Calculated properties

formula & symmetry & theory & ε″ (interband, 3 eV) & ε″ (interband, 5 eV) \\
\hline
Mg7Cu2Ga2 & C2/m & r2SCAN meta-GGA & 6.9 & 2.1 \\